| formula | space group | case | theory | remark | result |
|---|---|---|---|---|---|
| TiZrO4 | #13 | missing O atom (VO), 4g position, fractional coordinates 0.24, 0.08, 0.59, growth environment where the defect forms most readily | r2SCAN with HSE06 band edges | further charges may be stable | E_form at the VBM (q = +2) -5.65 eV; E_form at the VBM (q = +1) -1.97 eV; E_form at the VBM (q = 0) 2.03 eV |
| Ru2B3 (10-10) | #194 | terminated by Ru2B3 over Ru2B3 | r2SCAN | - | surface formation energy 2.67 J/m2 |
| Sn3Pu (111) | #221 | terminated by Sn3Pu over Sn3Pu | r2SCAN | - | tensile surface stress τ averaged over in-plane directions 1.2 N/m |
| MgO | - | B-Sc pair (BMg–ScMg) | r2SCAN | B_Mg–Sc_Mg(-2) has rearranged away from the named sites; some electrons of B_Mg(-2) may be the host's own | binding energy for B_{Mg}′′ + Sc_{Mg}^{×} → (B_{Mg}–Sc_{Mg})′′ (energy released on pairing) 1.70 eV |